Compound, Space group, Case, Method, Computed bandgap energy [eV], measured
rhombohedral SnIn2MgO6, "R3, #146", "uniaxial strain ∥ [1-100]: +1%, transverse dimensions constant", HSE06, 3.38, -
Ti4Ni4In2SbAs, I-4, -, HSE06, 0.61, -
α-cristobalite GeO2, P41212, +2.25% uniaxial strain along [100], r²SCAN, 4.18, "unstrained GeO2 (rutile, P42/mnm): band gap 4.68 eV"
TaSi3Ge4, Pm, -, LAK, 0.00, -